DFT results

* TaFePtPd (I-4m2), (001) plane strained biaxially by +2%: GGA-PBEsol average volume per atom 14.5 Å³ per atom
* Ag2CrO2 (P-3m1): GGA-PBEsol (remark: without LO-TO splitting) highest phonon wavenumber at q = 0 (without LO–TO splitting) 558 cm⁻¹
* NaLiBeS2 (Ima2): GGA-PBEsol E_f -1.14 eV atom⁻¹
* Pd3InC (Pm-3m): SevenNet-l3i5 (machine-learned potential) Hill shear modulus 21.85 GPa, VRH-averaged elastic modulus E 62.75 GPa, elastic stiffness coefficient c11 220.2 GPa, elastic stiffness coefficient c12 133.9 GPa, elastic stiffness coefficient c44 13.35 GPa, polycrystalline Poisson's ratio ν (Hill average) 0.436